First-principles data

- Pb2ScNbO6 (P4/mmm): r²SCAN density ρ 7.982 g/cc, average nearest-neighbor distance ⟨d_NN⟩ 2.145 Å, unit cell dimension a 4.062 Å, lattice constant c 8.171 Å, average Pb-site bond length (4 nearest neighbors) 2.719 Å
- CrMoO6 (P4212): LDA density ρ 4.086 g/cc, average nearest-neighbor distance ⟨d_NN⟩ 1.726 Å, unit cell dimension a 4.927 Å, lattice constant c 8.169 Å, average Cr-site bond length (5 nearest neighbors) 1.738 Å
- NaAuC2N2 (R-3): r²SCAN density ρ 4.357 g/cc, average nearest-neighbor distance ⟨d_NN⟩ 1.524 Å, unit cell dimension a 6.496 Å, lattice constant c 25.53 Å, average Na-site bond length (6 nearest neighbors) 2.529 Å
- SnBiAu2 (P-6m2): PBEsol density ρ 12.52 g/cc, average nearest-neighbor distance ⟨d_NN⟩ 2.824 Å, unit cell dimension a 4.464 Å, lattice constant c 5.546 Å, average Bi-site bond length (6 nearest neighbors) 2.939 Å
- BiNaSe2 (R-3m): r²SCAN density ρ 6.033 g/cc, average nearest-neighbor distance ⟨d_NN⟩ 2.976 Å, unit cell dimension a 4.198 Å, lattice constant c 21.10 Å, average Na-site bond length (6 nearest neighbors) 3.032 Å; vs observed: BiNaSe2 (NaCl type, disordered cations, Fm-3m): density 6.4 g/cm³ (powder, pycnometer)
- WPtSe4 (P2/m): rev-vdW-DF2 density ρ 8.915 g/cc, average nearest-neighbor distance ⟨d_NN⟩ 2.542 Å, unit cell dimension a 5.554 Å, b-axis lattice constant 3.547 Å, lattice constant c 6.572 Å, β angle of the conventional unit cell 91.79 deg
- InTiAs2 (P3m1): PBE density ρ 4.773 g/cc, average nearest-neighbor distance ⟨d_NN⟩ 2.550 Å, unit cell dimension a 4.224 Å, lattice constant c 7.037 Å, average Ti-site bond length (4 nearest neighbors) 2.537 Å
- Ga5Al3N8 (Cm), Cm order with 58% unlike pairs: PBE density ρ 4.960 g/cc, average nearest-neighbor distance ⟨d_NN⟩ 1.921 Å, unit cell dimension a 11.02 Å, b-axis lattice constant 6.368 Å, lattice constant c 5.168 Å, β angle of the conventional unit cell 90.04 deg
- AlTa3Co8 (P3m1): LDA density ρ 12.32 g/cc, average nearest-neighbor distance ⟨d_NN⟩ 2.418 Å, unit cell dimension a 4.635 Å, lattice constant c 7.544 Å, average Al-site bond length (16 nearest neighbors) 2.732 Å
- HfSi2O6 (C2): PBE density ρ 3.766 g/cc, average nearest-neighbor distance ⟨d_NN⟩ 1.666 Å, unit cell dimension a 9.902 Å, b-axis lattice constant 5.012 Å, lattice constant c 5.879 Å, β angle of the conventional unit cell 91.83 deg
- InB7N8 (Cmm2): PBE+D3(BJ) density ρ 3.184 g/cc, average nearest-neighbor distance ⟨d_NN⟩ 1.492 Å, unit cell dimension a 5.315 Å, b-axis lattice constant 12.98 Å, lattice constant c 4.573 Å, average In-site bond length (3 nearest neighbors) 1.869 Å
- ZnFeCo4S8 (F-43m): PBE density ρ 4.665 g/cc, average nearest-neighbor distance ⟨d_NN⟩ 2.264 Å, unit cell dimension a 9.559 Å, average Fe-site bond length (4 nearest neighbors) 2.268 Å
- YAgOS (R3m): PBEsol density ρ 5.993 g/cc, average nearest-neighbor distance ⟨d_NN⟩ 2.380 Å, unit cell dimension a 3.743 Å, lattice constant c 16.77 Å, average S-site bond length (3 nearest neighbors) 2.502 Å
- ZnCdAsCl (P3m1): PBE+D3(BJ) density ρ 4.654 g/cc, average nearest-neighbor distance ⟨d_NN⟩ 2.516 Å, unit cell dimension a 4.154 Å, lattice constant c 6.882 Å, average Zn-site bond length (3 nearest neighbors) 2.402 Å
- ordered InP0.625As0.375 (Pm): PBE density ρ 4.886 g/cc, average nearest-neighbor distance ⟨d_NN⟩ 2.596 Å, unit cell dimension a 6.999 Å, b-axis lattice constant 8.534 Å, lattice constant c 7.386 Å, β angle of the conventional unit cell 90.01 deg
- ordered Mg0.75Zn0.25O (Cmmm): PBEsol density ρ 4.447 g/cc, average nearest-neighbor distance ⟨d_NN⟩ 2.103 Å, unit cell dimension a 5.971 Å, b-axis lattice constant 8.453 Å, lattice constant c 2.993 Å, minimum Zn–neighbor distance d_min 2.133 Å